M06-SX gives GaZn₂PN₄ in I-4 (+3% biaxial strain in the (001) plane, other dimensions held) a calculated smallest valence-to-conduction band gap at the same k-point of 4.308 eV.
PBEsol gives AgC₂N₃ in Pnma (-3% uniaxial strain along [001]) a calculated smallest valence-to-conduction band gap at the same k-point of 3.558 eV.